First-principles data

With PBEsol+D3(BJ), we obtain for neutral Al on the As site in ordered AlSb₀.₂₅As₀.₇₅ (P4̄3m) (32-atom cell) (remark: doubtful: the moment doesn't fit the electron count, so bands are partly filled on this k-mesh) a net magnetic moment of the simulation cell (spin only) of 1.5 Bohr magnetons and a maximum local spin moment of 0.429 Bohr magnetons.
With rev-vdW-DF2, we obtain for a neutral P vacancy defect in nickel phosphorus trisulfide (NiPS₃) (C2/m) (30-atom cell) a net magnetic moment of the simulation cell (spin only) of 3 Bohr magnetons and a maximum local spin moment of 0.784 Bohr magnetons.
With DFT (PBEsol), we obtain for Br substituting for S in Be4Se3S (P-43m) (1 in 4) (remark: doubtful) a net magnetic moment of the simulation cell (spin only) of 0.105 Bohr magnetons and a maximum local spin moment of 0.002 Bohr magnetons.
With hybrid DFT (HSE06), we obtain for a neutral Sb vacancy defect in ordered AlP₀.₅Sb₀.₃₇₅As₀.₁₂₅ (R3m) (32-atom cell) (remark: doubtful) a net magnetic moment of the simulation cell (spin only) of 0.000 Bohr magnetons and a maximum local spin moment of 0.000 Bohr magnetons.
Calculations on a neutral Ce vacancy in Th2CeO6 (Immm) (36-atom cell) with DFT (r2SCAN) yield a net magnetic moment of the simulation cell (spin only) of 4 Bohr magnetons and a maximum local spin moment of 0.402 Bohr magnetons.
With DFT (r2SCAN), we obtain for a neutral K vacancy (7-fold site) in K2PO3F (Pnma) (28-atom cell) (remark: doubtful) a net magnetic moment of the simulation cell (spin only) of 0.999 Bohr magnetons.
With DFT (r2SCAN), we obtain for a neutral Al vacancy defect in InAlO₃ (R3m) (35-atom cell) a net magnetic moment of the simulation cell (spin only) of 3 Bohr magnetons and a maximum local spin moment of 0.583 Bohr magnetons.
With DFT (PBE), we obtain for In substituting for Ge in ilmenite-type ZnGeO3 (R-3) (1 in 8) a net magnetic moment of the simulation cell (spin only) of 1 Bohr magnetons and a maximum local spin moment of 0.081 Bohr magnetons.
With DFT (PBE), we obtain for N on the O site (site 2 of 4) in Ba₂SrZr₂SnO₉ (Cmmm) (1 in 18) a net magnetic moment of the simulation cell (spin only) of 1 Bohr magnetons and a maximum local spin moment of 0.584 Bohr magnetons.
Calculations on Ag on the Mg site (site 1 of 2) in ordered Mg₀.₈Zn₀.₂O (C2/m) (1 in 12) with DFT (r2SCAN) yield a net magnetic moment of the simulation cell (spin only) of 1 Bohr magnetons and a maximum local spin moment of 0.421 Bohr magnetons.
With DFT (PBE), we obtain for a neutral F vacancy defect in ordered Ba₀.₂₅Sr₀.₇₅F₂ (Pm3̄m) (24-atom cell) a net magnetic moment of the simulation cell (spin only) of 1 Bohr magnetons and a maximum local spin moment of 0.029 Bohr magnetons.
Calculations on Pb substituting for In (site 2 of 3) in Sc2In3AlN6 (Pm) (1 in 6) with mBJ (remark: doubtful) yield a net magnetic moment of the simulation cell (spin only) of 0.910 Bohr magnetons.